First-principles data

Al8P7Sb (space group Cm) / GFN1-xTB (tight binding) / bulk elastic modulus: 70 GPa